First-principles data

bare Cu(111), I atom (bonded to C, and to 2 Cu of the surface) of intact adsorbed EtI, coverage 1.14 per nm² by r²SCAN+rVV10 → d(I–C) 2.23 Å, shortest adsorbate–surface I–Cu distance 2.71 Å, length of the longest bond from iodine to surface copper 2.76 Å, z coordinate relative to the highest non-hydrogen atom of the slab without adsorbate 2.4 Å
In on Al's site near the interface of amorphous Al2O3 on amorphous InGaZnO4, 0.2 Å into the amorphous InGaZnO4 from interface 1, at a site bonded to 5 O by HISS (remark: one site in one model; a metastable level in HSE06; the same calculation in HSE06 missed its lab check) → thermodynamic charge-state transition energy (+2/+1) measured from the valence band top of amorphous InGaZnO4 2.38 eV, thermodynamic charge-state transition energy (+1/0) measured from the valence band top of amorphous InGaZnO4 1.32 eV
monoclinic ZrO2 (space group P21/c), substitutional cobalt impurity at the zirconium site (Co_Zr), with the pure elements as reservoirs by rev-vdW-DF2 with HSE06 band edges (remark: not checked against measurements) → formation energy (EF = Eg/2) 8.96 eV, q minimizing the formation energy E_f(q) at EF = Eg/2 above the VBM -2 e
bare W(110), reaction Hf(OtBu)4 → Hf(OtBu)3* + OtBu* (Hf(OtBu)4 = tetrakis(tert-butoxo)hafnium) at a full inhibitor layer of butanethiol (bound by BuSH → C4H9* + S* + ½ H2; 2.7 per nm²), less one molecule per cell,, 1.48 nm² cell, gas at 10 Pa by transition-state theory on rev-vdW-DF2//r²SCAN+rVV10 (remark: not checked against measurements; from a constrained structure, not a true saddle; the inhibitors move aside, over an unknown barrier; the product can fall back, so it assumes a further step that takes 1 s; with estimated vibrations) → log10 of the net rate per site in s⁻¹ at 150 °C, for this reaction in the absence of competing ones -19.7, log10 of the net rate per site in s⁻¹ at 250 °C, for this reaction in the absence of competing ones -20.1, log10 of the net rate per site in s⁻¹ at 350 °C, for this reaction in the absence of competing ones -20.4